{"compound": "gas-phase reaction Nb(vinyl)F4 → NbF4 + vinyl", "method": "PBE0-D3(BJ)", "remark": "not checked against measurements", "bond strength as the dissociation enthalpy at T = 298 K [kJ/mol]": 259.1, "ΔS of reaction at T = 298 K and p = 1 bar [J/(mol K)]": 178}
{"compound": "SiO2 on Si(001) (model 4)", "system": "model's 2 O atoms bonded to one H and one Si in the amorphous SiO2 in a stack", "method": "PBEsol on HSE06 geometries", "remark": "atoms' shifts narrowly missed their lab check; one small model of the interface", "average O 1s binding-energy shift in the initial-state approximation, referenced to the mean of the oxygen atoms inside the amorphous SiO₂ [eV]": -0.29, "minimum O 1s binding energy shift without final-state screening, measured from the average line inside the amorphous SiO₂ [eV]": -0.43, "maximum initial-state O 1s core-level shift relative to the mean line inside the amorphous SiO₂ [eV]": -0.15}
{"compound": "bond scission of adsorbed CH₃CC that gives CH₂CC* and H* on molybdenum (321)", "method": "optB88-vdW//rev-vdW-DF2", "remark": "the same calculation in rev-vdW-DF2 missed its lab check", "activation barrier relative to the adsorbed reactant [eV]": 0.52}
{"compound": "intact Zn–O bond near the amorphous HfO₂/amorphous InGaZnO₄ interface", "system": "0.4 Å into the amorphous HfO2 from interface 1, total charge 0, reaction: Zn-O + H2O → Zn-OH + H-O", "method": "r2SCAN+rVV10", "remark": "one path at one site in one model; not checked against measurements", "activation energy of the forward reaction [eV]": 1.35, "back-reaction barrier, E_b,rev [eV]": 1.49, "reaction energy [eV]": -0.14}
{"compound": "the gas-phase reaction SiH3(OEt) → SiH2 + EtOH", "method": "PBE0-D3(BJ)", "remark": "not checked against measurements", "enthalpy change of the reaction at 298 K [kJ/mol]": 317.7, "ΔS of reaction at T = 298 K and p = 1 bar [J/(mol K)]": 153}
{"compound": "the gas-phase dissociation Pt(CO)2(CNMe) → Pt(CO)(CNMe) + CO", "system": "CNMe: methyl isocyanide", "method": "PBE0-D3(BJ)//ωB97X-D3(BJ)", "remark": "not checked against measurements", "D_0 [eV]": 0.99}
{"compound": "gaseous Zr(OMe)4", "system": "name: tetramethoxozirconium", "method": "binary-encounter-Bethe (BEB) theory on Hartree-Fock orbitals with an ωB97M-V threshold", "remark": "not checked against measurements; Hartree-Fock's electronic state may differ from DFT's", "maximum total electron ionization cross section σ_max [Å²]": 21.6, "electron impact energy at maximum σ_ion [eV]": 84}
{"compound": "gaseous WHF5⁻", "system": "doublet, anion of: pentafluorohydridotungsten", "method": "ωB97X-D3(BJ)", "r(W-H) [Å]": 1.755, "shortest distance from the central tungsten atom to a ligand fluorine atom [Å]": 1.861, "longest W–F distance from the central atom to a ligand [Å]": 1.974, "smallest angle subtended at tungsten by two bonded fluorine atoms [deg]": 89, "widest F–W–F angle [deg]": 177, "smallest angle subtended at tungsten by its fluorine and hydrogen neighbours [deg]": 86}
{"compound": "gas-phase dissociation MoMe(CO)2 → MoMe(CO) + CO", "method": "CCSD(T)//ωB97X-D3(BJ)", "remark": "not checked against measurements; some of this molecule's thresholds have a large triples correction", "D_0 [eV]": 1.66}
{"compound": "gas-phase reaction SiCl3OCH(CH2N(CH3)2)(CH3) → SiCl3OCH(CH2NCH3)(CH3) + CH3", "method": "a collision-limit estimate on r2SCAN-D4//PBE0-D3(BJ) with Lindemann falloff", "remark": "not checked against measurements", "common logarithm of an upper bound to k in s⁻¹ at 300 °C, N₂ bath gas at 100 Pa": -6.1}
{"compound": "TaF₅/Co(0001), clean surface", "system": "coverage 1.19 × 10¹⁴ cm⁻², molecular state", "method": "rev-vdW-DF2", "remark": "the same calculation in r2SCAN+rVV10 missed its lab check; counts from the monomer, though the vapour can be largely dimers", "energy of adsorption, negative when adsorption is favorable [eV]": -0.62}
{"compound": "one Pt atom on suspended single-layer 1H-WSe₂ with two vertically aligned Se vacancies, one per face", "method": "rev-vdW-DF2 on r2SCAN+rVV10 geometries", "remark": "the same calculation in r2SCAN+rVV10 missed its lab check", "binding energy at the global-minimum site with respect to the free atom, positive if bound [eV]": 5.45, "energy of the lowest-energy site referenced to the adatom on the pristine sheet [eV]": -2.78}
{"compound": "HfF4(100)", "system": "reaction Hf* + 4 F* + 3 Si(CH3)3(OCH3)(g) → Hf vacancy + HfF(OCH3)3(g) + 3 SiF(CH3)3(g) at a top Hf atom (originally bonded to 6 F), 1.52 nm² cell", "method": "ωB97M-V//r2SCAN+rVV10", "remark": "r2SCAN+rVV10 missed its lab check on which materials etch", "ΔE_rxn per atom removed (overall reaction) [eV]": 3.37}
{"compound": "first intermediate in the aqueous cleavage of the Sc-O bond of Sc(OH)2(H2O)-OSc(OH)2(H2O) (a cluster model of Sc2O3) by H2O2 (keeping its O-O bond)", "system": "3 further explicit waters, etchant at 1 mol/L, a path on which the metal first binds the new group; at this point: with the bond whole and a new group other than water on the metal", "method": "ωB97M-V/SMD//B3LYP-D4", "Sc-O Wiberg bond order (bond to the leaving group)": 0.39, "charge of the central Sc in Knizia's intrinsic atomic orbital scheme [e]": 1.35, "net atomic charge of the leaving O from IAO population analysis [e]": -0.84}
{"compound": "a-Al₂O₃ with an areal fluorine density of 7.2×10¹⁴ cm⁻²", "system": "reaction Al* + 3 F* + C2H6(g) → Al vacancy + AlF2(C2H5)(g) + HF(g) at a top Al atom (originally bonded to 2 O and 2 F), 1.11 nm² supercell", "method": "RPBE//r2SCAN+rVV10", "remark": "r2SCAN+rVV10 missed its lab check on which materials etch; one patch of a glass that a learned potential made; the surface is metastable, as it has a lower form", "ΔE_rxn per atom removed (overall reaction) [eV]": 3.50}
{"compound": "c-boron nitride", "system": "interstitial phosphorus atom (Pᵢ), 1×10²⁰ cm⁻³ of defects in the +1 charge state, neglecting phonon-carrier scattering", "method": "r2SCAN + T-matrix and Boltzmann transport", "remark": "this method missed its lab check on dopants that give free carriers; the defect's scattering is probably a little low", "lattice thermal conductivity κ_L at 200 K [W/m-K]": 371, "lattice thermal conductivity κ_L at 400 K [W/m-K]": 221, "lattice thermal conductivity κ_L at 600 K [W/m-K]": 195}
{"compound": "beta-gallium oxide", "system": "interstitial silver atom (Agᵢ)", "method": "HSE06", "remark": "a lower state may be missing; this method missed its lab check on levels", "zero-phonon line (ZPL) for electron capture at q = +2 [eV]": 3.22, "relaxation energy E_rel (electron capture, initial charge +2) [eV]": 0.93, "mean phonon energy ħω for electron capture at q = +2 [meV]": 66, "Huang–Rhys factor S (lower bound, electron capture, q = +2)": 14.1, "classical energy barrier to non-radiative electron capture by the defect in charge state +2 [eV]": 1.40, "PL peak position for radiative electron capture by the +2 charge state [eV]": 2.29}
{"compound": "InGaZnO₄ (amorphous, low density, 5.24 g/cm³)", "system": "Ga atom (bonded to 4 O at 1.85 to 1.93 Å), pristine, quenched model 2", "method": "r²SCAN", "remark": "such values missed their lab check; a learned potential made the glass", "nuclear quadrupole coupling constant C_Q of ⁷¹Ga [MHz]": -18.3, "EFG asymmetry parameter η": 0.55}
{"compound": "ZrO₂ (polar orthorhombic Pca2₁) doped with Pb on 6.25% of the cation sublattice and charge-balanced by vacancies on 3.12% of O sites", "system": "zero external stress, single Zr₃₀Pb₂O₆₂ SQS cell, concerted ferroelectric switching by O migration across the cation layers via Pbcm", "method": "r2SCAN+rVV10", "remark": "not checked against measurements", "ΔE_sw (switching barrier) [meV per formula unit]": 115.1, "energy offset of the reversed-polarization state from the starting state, without dopant migration [meV per formula unit]": 0.1, "½ΔP on switching, c-axis component [μC cm⁻²]": 62.9}
{"compound": "*HCOOH → *CHOH + *O on CO*-precovered Rh(111), 9.9 CO* nm⁻²", "system": "supercell area of 1.01 nm²", "method": "RPBE//rev-vdW-DF2", "remark": "the barrier may be too high, as the path starts above the reactants' lowest state", "reverse activation energy relative to the separately adsorbed products [eV]": 0.87, "energy of the activated complex relative to the reactant in the gas phase [eV]": 2.62}
{"compound": "ruthenium", "space_group": "P6₃/mmc", "system": "exchange of a solute Si atom with a neighboring Ru vacancy, migration path of 2.64 Å, initial-to-final site vector (0.33, 0.67, 0.5) in crystal coordinates", "method": "RPBE", "remark": "not checked against measurements", "migration energy E_m [eV]": 0.56}
{"compound": "gaseous Nb(SiH3)F4", "system": "name: tetrafluoro(silyl)niobium", "method": "ωB97X-D3(BJ)", "r(Nb-Si) [Å]": 2.607, "shortest distance from the central niobium atom to a ligand fluorine atom [Å]": 1.842, "longest Nb–F distance from the central atom to a ligand [Å]": 1.870, "smallest angle subtended at niobium by two bonded fluorine atoms [deg]": 93, "widest F–Nb–F angle [deg]": 163, "smallest angle subtended at niobium by its fluorine and silicon neighbours [deg]": 79}
{"compound": "zinc-blende gallium arsenide", "space_group": "F-43m", "system": "oxygen–vacancy defect pair (O(As)–V(Ga)), charge -1, spin 1/2, about Cs symmetry, nucleus: As with 4 Ga at 2.45 to 2.50 Å, 4.17 Å from the atom with the most spin, mean of 2 alike", "method": "DD-PBE0 on HSE06 geometries", "remark": "the isotropic part lacks core polarization", "A_iso(⁷⁵As) [MHz]": 15.1, "b(⁷⁵As) (anisotropic hf term, A∥ = a + 2b) [MHz]": 15.3}
{"compound": "gaseous MoF4Cl", "system": "name: chlorotetrafluoromolybdenum", "method": "ωB97M-V without VV10//ωB97X-D3(BJ)", "remark": "not checked against measurements", "mean static electronic polarisability [Å^3]": 8.50}
{"compound": "Ti(CH₃CH(CH₃)OH)(NH)* on N–Ti-terminated TiN(100)", "method": "rev-vdW-DF2", "shortest interfacial Ti–N bond, adsorbate Ti to surface N [Å]": 1.90, "d_min(Ti_ads-Ti_surf) [Å]": 2.82, "shortest interfacial O–Ti bond, adsorbate O to surface Ti [Å]": 2.49, "shortest interfacial N–Ti bond, adsorbate N to surface Ti [Å]": 2.11, "r_max(C–C), adsorbate-internal bonds [Å]": 1.52, "intramolecular Ti–O bond length of the adsorbed species [Å]": 2.14}
{"compound": "TiSi2", "space_group": "Fddd", "system": "Zn migration by the vacancy mechanism, on Si's site, paired with a vacancy of Si, axes a < b < c", "method": "PBEsol on r2SCAN geometries", "remark": "the same calculation in r2SCAN missed its lab check", "activation energy for diffusion with a frozen-in vacancy concentration [eV]": 0.70}
{"compound": "the gas-phase dissociative ionization e⁻ + InMeCl → InCl + CH3⁺ + 2 e⁻", "method": "r2SCAN-D4//ωB97X-D3(BJ)", "remark": "not checked against measurements", "thermochemical threshold E_th(0 K) [eV]": 10.72}
{"compound": "SiF₂I₂ adsorption on Ru/Si-terminated CsCl-type RuSi(110)", "method": "r2SCAN+rVV10//rev-vdW-DF2", "remark": "the same calculation in rev-vdW-DF2 missed its lab check; an adsorbed state has a lower form, perhaps behind a barrier", "E_ad (negative = bound) [eV]": -0.96, "ΔE_f [HF(g)/SiH₄(g)/HI(g)/H₂(g) reference] [eV]": -4.95}
{"compound": "AlMe2Cl adsorbed on bare β-Mo2N(001)", "system": "coverage 0.69 × 10¹⁴ cm⁻², molecular state", "method": "vdW-DF2", "remark": "the same calculation in r2SCAN+rVV10 missed its lab check; the surface is metastable, as it has a lower form", "adsorption energy relative to ½ [AlMe2Cl]2 [eV]": -0.94}
{"compound": "reaction Si(CH3)(OCH(CH2N(CH3)2)(CH3))* → SiOCH(CH2N(CH3)2)(CH3)* + CH3* on Cu(111)", "method": "rev-vdW-DF2", "remark": "this method missed its lab check", "activation barrier relative to the adsorbed reactant [eV]": 1.44}
{"compound": "diamond (carbon)", "system": "carbon interstitial (Cᵢ), charge +1, spin 1/2, about D2 symmetry, nucleus: C with 4 C at 1.55 to 1.58 Å, 2.57 Å from the atom with the most spin, mean of 4 alike", "method": "HSE06", "A_iso(¹³C) [MHz]": 4.33, "¹³C anisotropic hyperfine parameter b (A∥ = a + 2b) [MHz]": 0.91, "∫(ρ↑ − ρ↓) dV over the atom's Voronoi cell [electrons]": 0.005, "s-orbital spin population in the atom's PAW sphere [electrons]": 0.001, "p-projected spin magnetization within the atom's PAW sphere [electrons]": 0.001}
{"compound": "amorphous oxide with a metal composition of In:Ga:Zn = 2:1:2", "system": "In atom (bonded to 6 O at 2.11 to 2.26 Å), pristine, quenched model 4", "method": "r2SCAN with semicore states", "remark": "such values missed their lab check, which had only other elements; a learned potential made the glass", "QCC C_Q for In-115 [MHz]": -61}